Simulation summary

## IrLa6Cl11 in C2/m, No. 12
r2SCAN+rVV10 results
cohesive energy with spin-orbit coupling: 5.06 eV/atom

## Ag5NaF8 in C2, No. 5
DFT (r2SCAN) results
energy above hull: 12 meV/atom
cohesive energy: 3.09 eV/atom
density: 6.39 g/cm³

## La5Ni5Cu2 in C2/m
DFT (r2SCAN) results
states at the Fermi level: 0.70 per eV per atom

## Pt8La3Ca in R3m, No. 160
DFT (r2SCAN) results
remark: metallic, and in good metals electrons carry most of the heat
bulk over shear modulus: 2.48
longitudinal sound speed: 4.08 km/s
transverse sound speed: 2.09 km/s
mean sound speed: 2.34 km/s
Debye temperature: 258 K
minimum lattice thermal conductivity: 0.63 W/(m K)

## Cu2La2Ge3 in Cmcm, No. 63
DFT (r2SCAN) results
permittivity at 633 nm (ε1): 7.9
permittivity at 633 nm (ε2): 25

## ordered Hf2.5Ti0.5Ru2 in P4/mmm, No. 123
DFT (r2SCAN) results
states at the Fermi level: 0.48 per eV per atom

## La4SiSbSe2 in P2/m, No. 10, 121Sb Mössbauer parameters
r2SCAN+rVV10 results
isomer shift against InSb (Sb): 1.12 mm/s
quadrupole coupling (Sb): -0.93 mm/s
field gradient Vzz (Sb): 2.12 ×10²¹ V/m²
field gradient's asymmetry (Sb): 0.74

## InRu6Ti5 in Immm, No. 71
DFT (r2SCAN) results
absorption of a small sphere in water (400 to 700 nm): 6.9 μm²/μm³
absorption of a small sphere in water (700 to 1350 nm): 2.0 μm²/μm³

## SrNiIrSn2 in P4/nmm
DFT (r2SCAN) results
formation energy: -0.46 eV/atom

## BiSbTe3 in R3m, No. 160
r2SCAN+rVV10 shifted to the HSE06 gap results
refractive index at 589 nm (across c): 6.34
refractive index at 589 nm (along c): 8.18

## TiAlO3 in P1, No. 1
r2SCAN+U results
elastic constant (C11): 374 GPa
elastic constant (C12): 161 GPa
elastic constant (C13): 147 GPa
elastic constant (C22): 374 GPa
elastic constant (C23): 144 GPa
elastic constant (C33): 387 GPa

## C7H16F3NO3S in P-1, No. 2
DFT (r2SCAN) results
r2SCAN gap without the coupling: 6.74 eV